DFT results

crystal & symmetry & case & method & remark & result \\
\hline
zinc-blende SiGe & - & N$_{Si}$ center, an ordered alloy, net spin 0 μB at charge +1 and 1 μB at charge 0 & HISS & such barriers missed their lab check, and real ones can be far lower & Marcus barrier for conduction-band electron capture by the +1 charge state 1.62 eV \\
the gas-phase reaction SiCl3OCH(CH2N(CH3)2)(CH3) → CH3N(CH3)CH2C(CH3)O + SiHCl3 & - & - & CCSD(T)//PBE0-D3(BJ) & the same calculation in ωB97M-V missed its lab check on main-group barriers & Eyring activation enthalpy at 298 K (single step) 256.5 kJ mol⁻¹ \\
the gas-phase dissociative electron attachment e⁻ + SnH3(SiH3) → SnH3⁻ + SiH3 & - & - & CCSD(T)//ωB97X-D3(BJ) & not checked against measurements & thermodynamic threshold (T = 0 K) 0.94 eV \\
wurtzite AlN & - & C$_{i}$ center, charge +3, spin 1/2, about C3v symmetry, nucleus: C with 3 N at 1.46 to 1.47 Å and 3 Al at 2.24 to 2.25 Å, part of the defect and with the most spin & r²SCAN on HSE06 geometries & this charge is never the stable one; a lower, rearranged state exists; in a test radical the isotropic part was over 25% off the all-electron value & ¹³C Fermi contact term a 321 MHz; dipolar ¹³C hyperfine coupling constant T (A∥ = a$_{iso}$ + 2T) 59.7 MHz \\
gaseous NiCl2(SMe2)⁻ & - & doublet, anion of: dichloro(dimethyl sulfide)nickel & ωB97X-D3(BJ) & - & distance from the nickel centre to a ligand chlorine atom 2.247 Å; Ni–S distance 2.264 Å; Cl–Ni–Cl interatomic angle 152 degrees; angle Cl-Ni-S 104 degrees \\
monoclinic HfZrO$_{4}$ & #4 & H$_{O}$ center, an ordered alloy, on the 2a site with 2 Zr + 1 Hf + 1 O neighbours at a mean 2.21 Å, in the growth that favours it most, with chemical potentials relative to the elements of -0.71 eV for H and -5.38 eV for O & r²SCAN with HSE06 band edges & not checked against measurements & energy of formation for net charge +1 with the electron chemical potential at the VBM -3.49 eV; energy of formation for net charge 0 with the electron chemical potential at the VBM 1.34 eV; energy of formation for net charge -1 with the electron chemical potential at the VBM 6.18 eV; E$_{form}$ (E$_{F}$ at midgap) -0.64 eV \\
clean monoclinic HfO$_{2}$(001) & - & ordered monolayer of the phosphonic acid C2H7O3P (R-PO(OH)2 → RPO3H* + H*, R = ethyl, H* on a surface anion), 3.79 molecules per nm², 1 per cell & rev-vdW-DF2 & this kind of calculation missed its lab check & monolayer thickness (top atom of the uncoated surface to top atom of the molecules, excluding H) 3.9 Å \\
aluminum on gallium's site with extra hydrogen near the interface of amorphous SiO$_{2}$ on amorphous InGaZnO$_{4}$, model 2 & - & 4.1 Å into the amorphous InGaZnO4 from interface 1 & r2SCAN meta-GGA & one site in one model; not checked against measurements & E$_{bind}$ (> 0 if bound) relative to interstitial H 5.0 Å into amorphous InGaZnO$_{4}$, E$_{F}$ at VBM (a-InGaZnO$_{4}$) 0.22 eV; binding energy (positive if bound) relative to interstitial H 5.0 Å into the amorphous InGaZnO$_{4}$, Fermi level at mid-gap of amorphous InGaZnO$_{4}$ 0.22 eV; E$_{B}$, positive when bound, relative to interstitial H 5.0 Å deep in amorphous InGaZnO$_{4}$, E$_{F}$ = E$_{CBM}$ of amorphous InGaZnO$_{4}$ 0.22 eV \\
clean (110) surface of tungsten & - & reaction [C5H14NSi]* + Mo(NtBu)2(NMe2)2 → NMe2* + [C5H14NSi]Mo(NtBu)2(NMe2)* (Mo(NtBu)2(NMe2)2 = bis(tert-butylimido)bis(dimethylamido)molybdenum) at a full inhibitor layer of (dimethylamino)trimethylsilane (bound by SiMe3(NMe2) → SiC5H14N* + ½ H2; 2.0 per nm²), 1.48 nm² cell & r²SCAN+rVV10 & not checked against measurements & transition-state energy relative to the separated reactants 1.51 eV; activation barrier from the adsorbed state 2.21 eV; reaction energy with the products still adsorbed, referenced to the separated reactants 0.08 eV \\
Si(111) terminated with one H per outermost Si atom & - & etch step (*Si)2SiF2 + HF(g) + HF(g) → (*Si)SiF3 + *SiH + HF(g) (HF breaking the Si-Si back bond, with a second HF as the proton's relay; once the site has reacted with 1 HF), 1.15 nm² cell & transition-state theory on RPBE//r²SCAN+rVV10 & r2SCAN+rVV10 missed its lab check on barriers & log10 of the first-order rate constant in s⁻¹ for reaction of the adsorbed reactant at 25 °C -12.6 \\
reactant complex of the gas-phase abstraction Ni(acac)2 + Cl → Ni(CH3C(O)CHC(CH2)O)(acac) + HCl & - & quartet; acac: acetylacetonate & ωB97X-D3(BJ) (ωB97X-V for some structures) & a ground state's spin is unsure & molar entropy at 298 K and 1 bar referenced to the isolated reactants -127.9 J/(mol K) \\
bare Mo(110) & - & ordered monolayer of the alcohol C18H38O (R-OH → RO* + ½ H2, R = octadecyl), 3.58 molecules per nm², 1 per cell & r²SCAN+rVV10 on rev-vdW-DF2 geometries & not checked against measurements & reaction energy per molecule relative to the uncoated surface and gas-phase molecules (negative = favorable) -3.32 eV; bare-substrate work function 4.76 eV \\
[Cu(C$_{2}$H$_{7}$NO)$_{2}$(H$_{2}$O)$_{2}$]²⁺ in aqueous solution & - & octahedral, doublet, ligand bound by 2 alcohol OH and 2 amine N, protonated at coordinated alcohol O ×2; ligand, in any protonation state: ethanolamine & B3LYP-D4/C-PCM with no outer waters & - & Cu–N(amine) bond length 1.995 Å; shortest bond length from Cu to the ligand's alcohol OH 2.216 Å; longest bond length from Cu to the ligand's alcohol OH 2.231 Å; length of the shortest Cu–OH₂ bond 2.224 Å; longest Cu–OH2 bond length 2.241 Å \\
bimolecular gas-phase exchange MoOCl$_{3}$ + BH$_{3}$ → MoH(O)Cl$_{2}$ + BH$_{2}$Cl & - & - & r²SCAN-D4//ωB97X-D3(BJ) & not checked against measurements & molar reaction enthalpy Δ$_{r}$H at T = 298 K -4.8 kJ mol⁻¹ \\
In-Ga-Zn oxide (amorphous, 2:1:1 metal atomic ratio) & - & In atom (bonded to 6 O; to 5 O without the defect; 2.56 Å from the defect) at an O vacancy holding two H (charge +2; as one H on metal and a hydroxyl; the missing O was bonded to 1 In, 1 Ga and 1 Zn; nearest metals Ga at 1.8 Å, Zn at 2.1 Å, In at 2.1 Å, Ga at 3.0 Å and Zn at 3.6 Å) & LAK on r²SCAN geometries & such values missed their lab check, which had only other elements; a learned potential made the glass; includes a lasting rearrangement of the glass & C_Q(¹¹⁵In) 167 MHz \\
hexagonal Os & #194 & free-standing [2$\bar{1}$$\bar{1}$0] nanowire (d = 0.96 nm), 14 atoms per repeat, 300 K, current along the wire, by projection on atomic spheres & r2SCAN meta-GGA & magnetic here, unlike the bulk, perhaps spuriously; functionals differ widely on its moments; another spin state competes & relative contribution of under-coordinated atoms to the ballistic conductance 80.0 % \\